First-principles data

cobalt platinum nickel silicide (CoPtNiSi3) (#25), -2.4% uniaxial deformation along [100] by PBEsol => density of states within about 0.2 eV of the Fermi level 0.549 states/eV per atom, energy relative to the unstrained cell 1.058 meV/atom, uniaxial stress, positive in tension -0.972 GPa
Zr$_8$Rh (I4/mmm, #139) by HSE06 (remark: doubtful) => density of states within about 0.2 eV of the Fermi level 1.081 states/eV per atom
Rh$_3$Au (Cmmm, #65) by LDA => density of states within about 0.2 eV of the Fermi level 1.625 states/eV per atom, mean Fermi velocity 3.209 10⁵ m/s
AuAgBr$_5$ (C2/m, #12) by vdW-DF-cx => density of states within about 0.2 eV of the Fermi level 0.470 states/eV per atom
B19 MoRh, +2% biaxial strain parallel to (100), zero out-of-plane strain by SCAN => density of states within about 0.2 eV of the Fermi level 0.816 states/eV per atom, mean Fermi velocity 4.866 10⁵ m/s
PtCo$_3$Ni (R3m, #160), uniaxial strain ∥ [010]: -0.75% by HSE06 => density of states within about 0.2 eV of the Fermi level 0.264 states/eV per atom, spin polarisation near the Fermi level -4.22 %, largest spin moment on one atom 2.236 μB, energy relative to the unstrained cell -5.554 meV/atom, uniaxial stress, positive in tension -1.716 GPa
LaAu$_2$CdGa$_2$ (P$\bar{3}$m1, #164), uniaxial strain ∥ [0001]: -1.5% by mBEEF => density of states within about 0.2 eV of the Fermi level 0.470 states/eV per atom
MnIr2Ga4 (R-3m) by r2SCAN => density of states within about 0.2 eV of the Fermi level 0.259 states/eV per atom, spin polarisation near the Fermi level -25.69 %, shear modulus (Hill average) 57.04 GPa, Young's modulus (Hill average) 153.4 GPa, elastic constant C11 263.4 GPa, elastic constant C12 154.4 GPa
Nb$_6$CuP$_2$ (P$\bar{6}$2m, #189), lattice fixed to that of Zr$_6$CuP$_2$ by HSE06 => density of states within about 0.2 eV of the Fermi level 0.755 states/eV per atom
TiSe (P$\bar{6}$m2, #187) by MS1 => density of states within about 0.2 eV of the Fermi level 0.186 states/eV per atom, mean Fermi velocity 2.415 10⁵ m/s
ZrPt$_3$Ge$_2$Si$_2$ (Pm, #6) by LDA => density of states within about 0.2 eV of the Fermi level 0.403 states/eV per atom
Ag2Sb2SeS5 (Cm) by HSE06 => density of states within about 0.2 eV of the Fermi level 0.391 states/eV per atom
TaFe6Ga (P4/mmm), +3% uniaxial strain along [001] by r2SCAN => density of states within about 0.2 eV of the Fermi level 0.512 states/eV per atom, spin polarisation near the Fermi level -45.97 %, largest spin moment on one atom 2.409 μB
Fe$_2$PtAu$_3$Ir$_2$ (Pmmm, #47), +1.6% biaxial strain parallel to (010), zero out-of-plane strain by r2SCAN => density of states within about 0.2 eV of the Fermi level 0.691 states/eV per atom, spin polarisation near the Fermi level -48.93 %, largest spin moment on one atom 3.469 μB
Ga$_4$BN$_2$P$_3$ (R3m, #160) by MS-PBEl => density of states within about 0.2 eV of the Fermi level 0.068 states/eV per atom
B11 TiAg, uniaxial strain ∥ [110]: -1.6% by r2SCAN (remark: doubtful) => density of states within about 0.2 eV of the Fermi level 0.422 states/eV per atom, mean Fermi velocity 3.915 10⁵ m/s
Mg$_2$CdY$_3$Cu$_3$ (Amm2, #38), (001)-plane biaxial strain: -2.25% by r2SCAN => density of states within about 0.2 eV of the Fermi level 0.736 states/eV per atom, energy relative to the unstrained cell 7.463 meV/atom, mean in-plane stress, positive in tension -2.462 GPa
PdCo2B (Cmcm) by r2SCAN => density of states within about 0.2 eV of the Fermi level 0.608 states/eV per atom, spin polarisation near the Fermi level -45.74 %, largest spin moment on one atom 1.573 μB
CuIn$_3$ (Pm$\bar{3}$m, #221) by LDA => density of states within about 0.2 eV of the Fermi level 0.432 states/eV per atom, mean Fermi velocity 12.97 10⁵ m/s
Pt (Im-3m) by SCAN => density of states within about 0.2 eV of the Fermi level 0.778 states/eV per atom, mean Fermi velocity 8.386 10⁵ m/s
Zn$_8$Ge (I4/mmm, #139) by HSE06 => density of states within about 0.2 eV of the Fermi level 0.255 states/eV per atom
Ti$_2$NbAl$_5$ (I4/mmm, #139) by optB88-vdW => density of states within about 0.2 eV of the Fermi level 0.628 states/eV per atom
Ir$_4$Al$_5$Ge (Cmmm, #65) by vdW-DF-C09 => density of states within about 0.2 eV of the Fermi level 0.524 states/eV per atom
Na2LiVH6 (Fm-3m) by r2SCAN => density of states within about 0.2 eV of the Fermi level 0.685 states/eV per atom, spin polarisation near the Fermi level 100 %, largest spin moment on one atom 1.702 μB